1. Zr3N4 (C2/m): PBEsol Debye temperature (elastic) 619.0 K
2. tetragonal In2BP3 (I-4m2): PBEsol Debye temperature (elastic) 361.3 K
3. Sc2O2S (P-3m1): PBEsol Debye temperature (elastic) 629.7 K
4. triclinic SnZrICl5 (P1): r2SCAN Debye temperature (elastic) 126.7 K
5. orthorhombic Ta4GeSn3 (Cmmm): PBEsol Debye temperature (elastic) 225.1 K
6. rhombohedral CsCP (R3m): PBEsol Debye temperature (elastic) 95.62 K
7. trigonal MgCd2HgS4 (P3m1): PBEsol Debye temperature (elastic) 214.4 K
8. GaB2P3 (Imm2): PET-MAD-S 1.6 (machine-learned potential) Debye temperature (elastic) 720.6 K
9. monoclinic Ba2CaPbS4 (P2/m): PBEsol Debye temperature (elastic) 265.3 K
10. trigonal NiPtPb2 (P-3m1): PBEsol Debye temperature (elastic) 209.7 K
11. monoclinic MoPAs (C2/m): PBEsol Debye temperature (elastic) 520.5 K
12. orthorhombic Mg4NiRh (Cmmm): HISS Debye temperature (elastic) 423.0 K